In2P2S2Te5Se (P1, triclinic), -0.5% [010] uniaxial strain
functional: r2SCAN
unit-cell edge length a: 6.647 angstrom
b-axis length: 6.761 angstrom
calculated density: 4.540 g cm⁻³
nearest-neighbor distance averaged over all atoms: 2.329 angstrom
shortest S–X distance (X in the first shell): 2.050 angstrom
distance from sulfur to the furthest atom in its first coordination sphere: 2.051 angstrom